First-principles data

Formula; Space group; Theory; Magnetic moment [μB per atom]
Mg4NbRh5; P4/m; DFT-r2SCAN; 0.00